Calculated properties

At the ωB97M-V/SMD//B3LYP-D4 with no outer waters level, the aqueous conversion of [Ti(C5H8NO2)(OH)3(H2O)] (distorted octahedral, singlet, ligand bound by 1 amine N and 1 carboxyl O) to [Ti(C5H9NO2)(OH)4] (trigonal bipyramidal, singlet, ligand bound by 1 carboxyl O, protonated at amine N) (balanced by liquid water; ligand, in any protonation state: L-prolinate) (remark: not checked against measurements) shows a ΔG⦵ at 25 °C of 19.6 kJ/mol.
At the ωB97M-V/SMD//B3LYP-D4 with no outer waters level, the aqueous conversion of [Ga(C2H4NO2)(OH)(H2O)3]⁺ (octahedral, singlet, ligand bound by 1 amine N and 1 carboxyl O) to [Ga(C2H4NO2)(OH)(H2O)2]⁺ (trigonal bipyramidal, singlet, ligand bound by 1 amine N and 1 carboxyl O) (balanced by liquid water; ligand, in any protonation state: glycinate) (remark: not checked against measurements) shows a ΔG⦵ at 25 °C of 16.4 kJ/mol.
According to ωB97M-V/SMD//B3LYP-D4 with no outer waters, the aqueous conversion of [Au(C2O4)(H2O)2]⁺ (square planar, singlet, ligand bound by 2 carboxyl O) to [Au(C2HO4)(OH)(H2O)2]⁺ (square planar, singlet, ligand bound by 1 carboxyl O, protonated at carboxyl O) (balanced by liquid water; ligand, in any protonation state: oxalate) (remark: not checked against measurements) has a ΔG⦵ at 25 °C of 14.1 kJ/mol.
At the PBE0-D3(BJ)/SMD//B3LYP-D4 with no outer waters level, the aqueous conversion of [Fe(NH3)3(H2O)3]³⁺ (octahedral, sextet) to [Fe(NH3)3(H2O)4]³⁺ (capped octahedral, sextet) (H₂O(l) used to balance the equation) (remark: not checked against measurements) shows a ΔG⦵ at 25 °C of 47.1 kJ/mol.
At the ωB97M-V/SMD//B3LYP-D4 with 12 explicit outer waters and a learned potential's vibrations level, the aqueous conversion of [B(C4H4O6)(OH)] (trigonal planar, singlet, ligand bound by 2 alcohol O, protonated at carboxyl O ×2) to [B(C4H4O6)(OH)(H2O)] (tetrahedral, singlet, ligand bound by 1 alcohol O and 1 carboxyl O, protonated at alcohol O and carboxyl O) (balanced by liquid water; ligand, in any protonation state: L-tartrate) (remark: not checked against measurements; unsure by about 10 kJ/mol) shows a ΔG⦵ at 25 °C of 1.0 kJ/mol.
According to PBE0-D3(BJ)/SMD//B3LYP-D4 with no outer waters, the aqueous conversion of [Co(C5H7O2)(H2O)4]²⁺ (octahedral, quintet, ligand bound by 2 carbonyl O) to [Co(C5H7O2)(H2O)4]²⁺ (octahedral, singlet, ligand bound by 2 carbonyl O) (ligand, in any protonation state: acetylacetonate) (remark: not checked against measurements; a ligand is largely a radical, so the oxidation state is only formal) has a ΔG⦵ at 25 °C of 37.7 kJ/mol.
According to r2SCAN-D4/SMD//B3LYP-D4 with no outer waters, the aqueous conversion of [Fe(NH3)(OH)(H2O)3]⁺ (trigonal bipyramidal, quintet) to [Fe(NH3)(OH)(H2O)2]⁺ (tetrahedral, quintet) (H₂O(l) used to balance the equation) (remark: not checked against measurements) has a ΔG⦵ at 25 °C of 11.5 kJ/mol.
At the LC-ωPBE-D3(BJ)/SMD//B3LYP-D4 with no outer waters level, the aqueous conversion of [VOCl2(H2O)3] (distorted octahedral, doublet) to [VOCl2(H2O)2] (square pyramidal, doublet) (H₂O(l) used to balance the equation) (remark: not checked against measurements) shows a ΔG⦵ at 25 °C of -1.7 kJ/mol.
According to ωB97M-V/SMD//B3LYP-D4 with no outer waters, the aqueous conversion of [PbF2(H2O)] (distorted trigonal pyramidal, singlet) to [PbF2(H2O)2] (seesaw, singlet) (H₂O(l) used to balance the equation) (remark: not checked against measurements) has a ΔG⦵ at 25 °C of 8.6 kJ/mol.
According to LC-ωPBE-D3(BJ)/SMD//B3LYP-D4 with no outer waters, the aqueous conversion of [Y(NH2OH)(H2O)7]³⁺ (square antiprismatic, singlet, ligand bound by 1 O on N, protonated at amine N) to [Y(NH2OH)(H2O)6]³⁺ (capped octahedral, singlet, ligand bound by 1 O on N, protonated at amine N) (balanced by liquid water; ligand, in any protonation state: hydroxylamine) (remark: not checked against measurements) has a ΔG⦵ at 25 °C of 0.9 kJ/mol.
At the ωB97M-V/SMD//B3LYP-D4 with 12 explicit outer waters and a learned potential's vibrations level, the aqueous conversion of [Zn(C7H6N2)(OH)(H2O)2]⁺ (tetrahedral, singlet, ligand bound by 1 ring N, protonated at ring N) to [Zn(C7H6N2)(OH)(H2O)3]⁺ (trigonal bipyramidal, singlet, ligand bound by 1 ring N, protonated at ring N) (balanced by liquid water; ligand, in any protonation state: benzimidazole) (remark: not checked against measurements; unsure by about 10 kJ/mol) shows a ΔG⦵ at 25 °C of 2.0 kJ/mol.
At the r2SCAN-D4/SMD//B3LYP-D4 with no outer waters level, the aqueous conversion of [Cu(CN)2(H2O)2]⁻ (roughly seesaw, singlet, ligand bound by 2 C) to [Cu(CN)2(H2O)]⁻ (T-shaped, singlet, ligand bound by 2 C) (balanced by liquid water; ligand, in any protonation state: cyanide) (remark: not checked against measurements) shows a ΔG⦵ at 25 °C of -7.2 kJ/mol.